r²SCAN+rVV10 shifted to the HSE06 gap gives Mg3Al2Se6 in R3 a n(0) of 2.19, an electronic contribution to the dielectric constant of 4.79, a refractive index at a wavelength of 589 nm of 2.28, a Δn (long-wavelength limit) of 0.013, a birefringence Δn at 589 nm of 0.015 and an Abbe number (νd) of 17.